1. tetragonal ordered Mg₀.₄Zn₀.₆O in No. 119, ε_[001] = +1.5%, uniaxial: rigid-ion Morse (force field) energy difference ΔE with respect to the unstrained lattice 0.348 meV per atom, uniaxial stress (tension positive) 0.659 GPa
2. gold aluminum selenide (AuAlSe₂), sheet, biaxially strained in plane by +3%: DFT (PBE) energy difference ΔE with respect to the unstrained lattice 10.77 meV per atom, mean in-plane stress (σxx + σyy)/2 (negative in compression) 1.273 N/m
3. LuSi2NbO8 in I-4m2, -3% biaxial strain in the (001) plane: DFT-LDA energy difference ΔE with respect to the unstrained lattice 26.80 meV per atom, average of the two in-plane principal stresses (tension taken as positive) -14.13 GPa
4. orthorhombic Au₃CuNi₂Sn₂ intermetallic in No. 38, uniaxial strain ∥ [100]: -3.6%, transverse dimensions constant: PET-OMat-S (machine-learned potential) energy difference ΔE with respect to the unstrained lattice 12.40 meV per atom, uniaxial stress (tension positive) -6.667 GPa
5. monoclinic Zr₂TiGeO₈ in No. 8, (010) plane strained biaxially by -1.2%: rigid-ion Morse (force field) (remark: doubtful: it relaxed to a cell whose proportions differ from the given one's by over 8%) energy difference ΔE with respect to the unstrained lattice 5.398 meV per atom, average of the two in-plane principal stresses (tension taken as positive) -5.774 GPa
6. Zn2Hg2S3Se in Pmm2, +0.8% uniaxial strain along [100]: Stillinger-Weber (force field) energy difference ΔE with respect to the unstrained lattice 0.357 meV per atom, uniaxial stress (tension positive) 0.624 GPa
7. tetragonal Zr₃GeO₈ in No. 121, (001) plane strained biaxially by +1.6%: rigid-ion Morse (force field) energy difference ΔE with respect to the unstrained lattice 10.61 meV per atom, average of the two in-plane principal stresses (tension taken as positive) 9.303 GPa
8. Cd4SeTe3 in Pmm2, -4.5% biaxial strain in the (100) plane: Stillinger-Weber (force field) energy difference ΔE with respect to the unstrained lattice 34.37 meV per atom, average of the two in-plane principal stresses (tension taken as positive) -3.892 GPa
9. rhombohedral niobium aluminum carbide (Nb₅Al₂C₃) in No. 166, +2.25% (0001) biaxial strain, out-of-plane dimension fixed: PET-OMAD-S (machine-learned potential) energy difference ΔE with respect to the unstrained lattice 15.68 meV per atom, average of the two in-plane principal stresses (tension taken as positive) 7.792 GPa
10. WTe2, sheet, -1% biaxial strain in its plane: DFT (PBEsol) energy difference ΔE with respect to the unstrained lattice 2.793 meV per atom, mean in-plane stress (σxx + σyy)/2 (negative in compression) -1.188 N/m
11. trigonal cadmium mercury zinc telluride (CdHgZnTe₃) in No. 156, (0001) plane strained biaxially by -3.6%: Stillinger-Weber (force field) energy difference ΔE with respect to the unstrained lattice 22.13 meV per atom, average of the two in-plane principal stresses (tension taken as positive) -3.021 GPa
12. Sc2GaN3 in P-3m1, +1% biaxial strain in the (0001) plane: DFT (PBE) energy difference ΔE with respect to the unstrained lattice 3.007 meV per atom, average of the two in-plane principal stresses (tension taken as positive) 4.596 GPa